Calculated properties

r2SCAN predicts that TiCu2Zn (P4/mmm) has an E_f of -0.12 eV atom⁻¹.